Simulation summary

monoclinic Mn3Fe4Co in P2/m, P = 20 GPa
functional: PBEsol
longest Co bond length in the first coordination shell: 2.372 Å
volumetric strain: -7.306 %